Computed values

Bi4Te3S3 in No. 31 by rVV10 -> S-wave velocity of the polycrystalline material 1.041 km s⁻¹, elastic-constant Debye temperature TD 109.2 K
PbSn2ZnSe2S2 in No. 8 by MACE-MPA-0 (machine-learned potential) -> S-wave velocity of the polycrystalline material 1.512 km s⁻¹, elastic-constant Debye temperature TD 166.2 K
K2AcLaO4 in No. 10 by PBEsol -> S-wave velocity of the polycrystalline material 2.499 km s⁻¹, elastic-constant Debye temperature TD 310.8 K
Cu3AuAg in No. 15 by EAM (force field) -> S-wave velocity of the polycrystalline material 1.449 km s⁻¹, elastic-constant Debye temperature TD 201.6 K
BaPt2Au3 in No. 65 by PET-OMat-S (machine-learned potential) -> S-wave velocity of the polycrystalline material 1.675 km s⁻¹, elastic-constant Debye temperature TD 201.0 K
Mg4Cd2Te5Se in No. 1 by SevenNet-0 (machine-learned potential) -> S-wave velocity of the polycrystalline material 1.595 km s⁻¹, elastic-constant Debye temperature TD 165.6 K
Cd2HgZnTe4 in No. 6 by BEEF-vdW -> S-wave velocity of the polycrystalline material 1.499 km s⁻¹, elastic-constant Debye temperature TD 151.9 K
Cd5ZnTe3SSe2 in Cm by Stillinger-Weber (force field) -> S-wave velocity of the polycrystalline material 2.136 km s⁻¹, elastic-constant Debye temperature TD 230.0 K
Mo2CoPt5 in No. 38 by EAM (force field) -> S-wave velocity of the polycrystalline material 1.710 km s⁻¹, elastic-constant Debye temperature TD 233.8 K
Cs2SnCd2Te4 in C2/m by PBEsol -> S-wave velocity of the polycrystalline material 1.478 km s⁻¹, elastic-constant Debye temperature TD 147.0 K
Sc8Zr2ZnHg in I4/mmm by MACE-MPA-0 (machine-learned potential) -> S-wave velocity of the polycrystalline material 2.529 km s⁻¹, elastic-constant Debye temperature TD 293.3 K
Ac2Lu2Te3S3 in No. 8 by PET-MAD-S 1.6 (machine-learned potential) -> S-wave velocity of the polycrystalline material 1.897 km s⁻¹, elastic-constant Debye temperature TD 203.6 K
GaTaSe4 in No. 13 by r2SCAN -> S-wave velocity of the polycrystalline material 1.867 km s⁻¹, elastic-constant Debye temperature TD 209.9 K
Ge7C in No. 6 by HSE12s -> S-wave velocity of the polycrystalline material 3.451 km s⁻¹, elastic-constant Debye temperature TD 419.8 K
MgZn2SSeTe in No. 1 by PBEsol -> S-wave velocity of the polycrystalline material 2.219 km s⁻¹, elastic-constant Debye temperature TD 255.8 K
ZrMn3CoCu in No. 160 by SevenNet-l3i5 (machine-learned potential) -> S-wave velocity of the polycrystalline material 2.259 km s⁻¹, elastic-constant Debye temperature TD 323.8 K